Computed values

Crystal, Space group, Functional, Density of states N(E) averaged over approximately E_F ± 0.2 eV [states/eV per atom], Spin polarization P close to the Fermi level [%]
tetragonal Ba2Ni3Sb2O2, I4/mmm, PBEsol, 0.653, -16.51